DFT results

Compound	Space group	Theory	Average volume per atom [Å³ per atom]
Sr2Au6Ga3	R-3c	DFT-r2SCAN	20.7